rhombohedral barium titanium oxide (R3m), +2% biaxial strain in the (0001) plane, other dimensions held | rSCAN | computed minimum vertical band gap: 3.699 eV; vs experiment: unstrained BaTiO3 (P4mm): smallest direct gap = 3.05 eV (298 K, optical absorption)
lanthanum aluminum oxide (I4/mcm), -3% uniaxial strain along [001] | PET-MAD-S 1.6 (machine-learned potential) (remark: without LO-TO splitting) | highest phonon wavenumber at q = 0 (without LO–TO splitting): 808 cm^-1
GaAlN2 (P3m1), -2% biaxial strain in the (11-20) plane | r²SCAN (remark: without LO-TO splitting) | highest phonon wavenumber at q = 0 (without LO–TO splitting): 748 cm^-1
tetragonal potassium hydrogen fluoride, +1.5% uniaxial strain along [110], other dimensions held | PBEsol | lowest ω_opt(Γ) (< 0 if imaginary): 101.8 cm^-1 | mean electronic dielectric constant ε∞: 1.928 | n∞ (orientational average): 1.389; vs experiment: unstrained KHF2 (I4/mcm): refractive index = 1.342 (single crystal, at 589 nm, along c)
BiCu2Br (P-6m2) | HSEsol | computed band gap Eg: 0.00 eV
CuPt-ordered GaInSb2 (R3m), +1% uniaxial strain along [11-20] | PBEsol (remark: without LO-TO splitting) | highest phonon wavenumber at q = 0 (without LO–TO splitting): 205 cm^-1
YLa3O4Cl4 (I4mm) | PBE | average volume per atom: 19.3 Å3/atom
Ag2Mo5 (Fmmm) | PET-OMat-S (machine-learned potential) | lowest ω_opt(Γ) (< 0 if imaginary): -39.85 cm^-1